{"compound": "F-terminated Si(100)-(2×1) (one F per dimer atom)", "system": "one impact of a neutral 50 eV Ar atom, incident at 75° from the normal, on a line that passes 1.24 Å from F 1.5 Å above the top and 0.74 Å from F 1.5 Å above the top, slab at 0 K", "method": "r2SCAN molecular dynamics", "remark": "one trajectory, not a mean", "E_kin of the remaining atoms at the final time step (547 fs) [eV]": 1.86, "ΔPE at the last time step (547 fs) [eV]": 3.68, "heat carried away to the surrounding material via damping during the entire 547 fs simulation [eV]": 2.29}
{"compound": "fluorinated monoclinic HfO2(-111), with 18.3 F per nm², after adding 6.1 HF per nm²", "system": "one impact of a neutral 25 eV Ar atom, impacting along the normal, with in-plane distances of 1.12 Å from H (2.2 Å below the surface top) and 0.58 Å from O (2.9 Å below the surface top), at 0 K", "method": "r2SCAN molecular dynamics", "remark": "the total energy wasn't well conserved; one trajectory, not a mean", "E_kin of the remaining atoms at the final time step (375 fs) [eV]": 6.78, "ΔPE at the last time step (375 fs) [eV]": 7.60, "heat carried away to the surrounding material via damping during the entire 375 fs simulation [eV]": 9.94}